Formula, Symmetry, System, Functional, Remark, Result
Ti2NbN3, Pmmn, -, DFT (LDA), -, density of electronic states g(E) within roughly 0.4 eV on either side of the Fermi level 0.441 states/eV per atom
lead oxide Pb₆O, No. 163, "(0001) biaxial strain, ε = -1%", PW91, -, density of electronic states g(E) within roughly 0.4 eV on either side of the Fermi level 0.444 states/eV per atom
KCo₂Hg₉ intermetallic, No. 191, -, DFT-PBEsol, doubtful: it relaxed to a cell whose proportions differ from the given one's by over 8%, density of electronic states g(E) within roughly 0.4 eV on either side of the Fermi level 0.637 states/eV per atom; spin polarisation of the electronic states near the Fermi level -43.13 %; maximum atom-resolved spin moment 1.040 Bohr magnetons
La₅In₃ intermetallic, No. 193, -, DFT (LDA), -, density of electronic states g(E) within roughly 0.4 eV on either side of the Fermi level 1.485 states/eV per atom
Ge₂Sc₂Te₅, No. 164, "P-3m1 ordering, 0% unlike pairs", rev-vdW-DF2, -, density of electronic states g(E) within roughly 0.4 eV on either side of the Fermi level 0.522 states/eV per atom; configurational energy relative to the ordered P-3m1 structure containing 29% unlike pairs 70.42 meV/atom
tantalum tungsten molybdenum selenide TaW₂MoSe₈, No. 156, -, PBE+D3(BJ), -, density of electronic states g(E) within roughly 0.4 eV on either side of the Fermi level 0.201 states/eV per atom
Sc2Ge3Te6, R3m, -1% biaxial strain in the (0001) plane, rVV10, -, density of electronic states g(E) within roughly 0.4 eV on either side of the Fermi level 0.240 states/eV per atom
Sn₃Si₅C₄Ge₄, No. 156, at 10 GPa, DFT (LDA), -, density of electronic states g(E) within roughly 0.4 eV on either side of the Fermi level 0.210 states/eV per atom
TaMo, I41/amd, -, TPSS, -, density of electronic states g(E) within roughly 0.4 eV on either side of the Fermi level 0.829 states/eV per atom
ScCo₄Al₈ intermetallic, No. 139, -, DFT (LDA), -, density of electronic states g(E) within roughly 0.4 eV on either side of the Fermi level 0.655 states/eV per atom
Nb7Co6, R-3m, +2% biaxial strain in the (0001) plane, DFT-r2SCAN, -, density of electronic states g(E) within roughly 0.4 eV on either side of the Fermi level 0.985 states/eV per atom
HfMoCN, No. 174, at 12 GPa, DFT-r2SCAN, -, density of electronic states g(E) within roughly 0.4 eV on either side of the Fermi level 0.283 states/eV per atom
rubidium silver copper bromide RbAgCuBr₄, No. 131, "(100) biaxial strain, ε = +1%", DFT-PBEsol, -, density of electronic states g(E) within roughly 0.4 eV on either side of the Fermi level 0.199 states/eV per atom; elastic strain energy 0.604 meV/atom; direction-averaged in-plane stress σ_ip (positive for tension) 0.252 GPa
CaCd2, P6/mmm, -, DFT-PBE, -, density of electronic states g(E) within roughly 0.4 eV on either side of the Fermi level 0.591 states/eV per atom
Ge₆SiC₅, No. 8, -, LAK, -, density of electronic states g(E) within roughly 0.4 eV on either side of the Fermi level 0.177 states/eV per atom
Ta₄NbVC₂N₄, No. 156, -, DFT-PBEsol, -, density of electronic states g(E) within roughly 0.4 eV on either side of the Fermi level 0.425 states/eV per atom
CuO, Fm-3m, -, DFT-PBEsol, -, density of electronic states g(E) within roughly 0.4 eV on either side of the Fermi level 0.720 states/eV per atom; maximum zone-centre vibrational frequency of the computational cell 389.8 cm⁻¹
SrCaMg4, P63mc, -4.5% biaxial strain in the (0001) plane, DFT-PBEsol, -, density of electronic states g(E) within roughly 0.4 eV on either side of the Fermi level 0.748 states/eV per atom; elastic strain energy 22.06 meV/atom; direction-averaged in-plane stress σ_ip (positive for tension) -2.863 GPa
Ba₂Fe₄P₃Br₃, No. 38, -, DFT-PBEsol, -, density of electronic states g(E) within roughly 0.4 eV on either side of the Fermi level 0.654 states/eV per atom; spin polarisation of the electronic states near the Fermi level -28.71 %; maximum atom-resolved spin moment 2.414 Bohr magnetons
WPbSi₂O₈, No. 44, at 5 GPa, DFT-PBEsol, -, density of electronic states g(E) within roughly 0.4 eV on either side of the Fermi level 0.227 states/eV per atom
Ni8SiGe3, P-6m2, at 8 GPa, DFT (LDA), -, density of electronic states g(E) within roughly 0.4 eV on either side of the Fermi level 0.533 states/eV per atom
Ta3VS10, Pmm2, at 3 GPa, DFT-PBE, -, density of electronic states g(E) within roughly 0.4 eV on either side of the Fermi level 0.444 states/eV per atom
C14 Laves phase TiFe₂, -, "(0001) biaxial strain, ε = -2.4%", DFT (LDA), -, density of electronic states g(E) within roughly 0.4 eV on either side of the Fermi level 1.266 states/eV per atom; spin polarisation of the electronic states near the Fermi level -0.56 %; elastic strain energy 19.39 meV/atom; direction-averaged in-plane stress σ_ip (positive for tension) -11.32 GPa
W₄CoAl₇ intermetallic, No. 44, -, SCAN, -, density of electronic states g(E) within roughly 0.4 eV on either side of the Fermi level 0.608 states/eV per atom
H2MnFeO4, Pmc21, at 6 GPa, SCAN, -, density of electronic states g(E) within roughly 0.4 eV on either side of the Fermi level 0.215 states/eV per atom; spin polarisation of the electronic states near the Fermi level -100 %; maximum atom-resolved spin moment 3.976 Bohr magnetons
ReMoN₂O₂, No. 7, -, DFT-PBE, -, density of electronic states g(E) within roughly 0.4 eV on either side of the Fermi level 0.327 states/eV per atom
Ag2CuAl, Cm, Cm order with 50% unlike pairs, DFT (LDA), -, density of electronic states g(E) within roughly 0.4 eV on either side of the Fermi level 0.263 states/eV per atom
Re2MoO9, P4/mmm, +3% biaxial strain in the (110) plane, DFT (LDA), -, density of electronic states g(E) within roughly 0.4 eV on either side of the Fermi level 0.178 states/eV per atom; elastic strain energy 30.54 meV/atom; direction-averaged in-plane stress σ_ip (positive for tension) 12.09 GPa
RhCo intermetallic, No. 194, -, PW91, -, density of electronic states g(E) within roughly 0.4 eV on either side of the Fermi level 1.359 states/eV per atom; spin polarisation of the electronic states near the Fermi level -19.00 %; maximum atom-resolved spin moment 1.792 Bohr magnetons
hafnium tungsten nitride HfWN₂, No. 174, -, WC, -, density of electronic states g(E) within roughly 0.4 eV on either side of the Fermi level 0.135 states/eV per atom
hafnium zirconium vanadium nitride HfZr₄VN₆, No. 6, -, AM05, -, density of electronic states g(E) within roughly 0.4 eV on either side of the Fermi level 0.397 states/eV per atom; spin polarisation of the electronic states near the Fermi level 7.99 %; maximum atom-resolved spin moment 0.709 Bohr magnetons
Sb₂Sr₂CaFe₂O₈, No. 139, -, r2SCAN+rVV10, -, density of electronic states g(E) within roughly 0.4 eV on either side of the Fermi level 0.232 states/eV per atom; spin polarisation of the electronic states near the Fermi level -37.70 %; maximum atom-resolved spin moment 3.006 Bohr magnetons